{"compound": "HfSi2O6", "space_group": "C222", "system": "on the lattice of TiSi2O6", "method": "PBE", "mean electron effective mass [electron masses]": 0.58}
{"compound": "Pt2GeSi", "space_group": "Pmc21", "system": "+2% biaxial strain in the (001) plane", "method": "PBEsol", "lattice constant a [Å]": 3.725, "lattice constant b [Å]": 6.151, "lattice constant c [Å]": 5.555, "density [g/cm³]": 12.81, "mean distance to the nearest neighbour [Å]": 2.443, "shortest distance from Si to its first shell of neighbours [Å]": 2.395}
{"compound": "ordered In0.5Ga0.5Se0.75Te0.25", "system": "freestanding sheet, +1.5% biaxial strain in its plane", "method": "HSE06@PBE", "remark": "doubtful", "electron affinity [eV]": 3.99}
{"compound": "LuYN2 (lutetium yttrium nitride)", "space_group": "P-6m2, No. 187", "system": "at 5 GPa", "method": "PBEsol", "remark": "doubtful", "calculated band gap [eV]": 0.40}
{"compound": "NbWS4", "space_group": "P-6m2", "method": "rev-vdW-DF2", "density of states within about 0.2 eV of the Fermi level [states/eV per atom]": 0.435}
{"compound": "PbSnO2 (lead tin oxide)", "space_group": "Cmc2_1, No. 36", "system": "at 3 GPa", "method": "r2SCAN+rVV10", "calculated smallest direct gap [eV]": 1.973}
{"compound": "ZrSn2S6 (zirconium tin sulfide)", "system": "freestanding sheet, on the lattice of ZrSn2Se6", "method": "LDA", "ionization potential [eV]": 6.92}
{"compound": "ClCuLaP", "space_group": "R3m, No. 160", "method": "WC", "remark": "doubtful: it includes the strain energy of another functional's geometry", "formation energy [eV per atom]": -0.85}